First-principles data

* PaAmO$_4$ [P4/mmm]: DFT-r2SCAN electron density of states mass 1.5 m_e, effective density of conduction states at 300 K 4.5e+19 per cm³, distance to the next conduction band of its spin 0.19 eV, hole mass 3.9 m_e, hole density of states mass 3.8 m_e, effective density of valence states at 300 K 1.8e+20 per cm³
* ZnB₃O₄(OH)₃ [P2₁/c, monoclinic]: DFT-r2SCAN electron density of states mass 0.57 m_e, effective density of conduction states at 300 K 1.1e+19 per cm³, distance to the next conduction band 1.33 eV, hole mass 8.0 m_e, hole density of states mass 8.2 m_e, effective density of valence states at 300 K 5.9e+20 per cm³